We ran r²SCAN+rVV10 on the reaction BCl3 → BCl2* + Cl* on clean Ge(100)-p(2×2) with buckled dimers (1.28 nm² cell) and found that its B-Ge distance of the bond formed in the reaction, in the product geometry is 2.05 angstrom and its Cl-Ge distance of the bond formed in the reaction, in the product geometry is 2.21 angstrom. When the reaction BH3(g) → BH2* + H* (dissociative adsorption) at neighbouring atoms of two dimers in one row (bare Ge and bare Ge) on clean Si(001)-(2×1) (2.36 nm² cell) is calculated with r²SCAN+rVV10, the B–Ge distance for the bond formed in the reaction, in the product is 2.00 angstrom and the H–Ge distance for the bond formed in the reaction, in the product is 1.54 angstrom.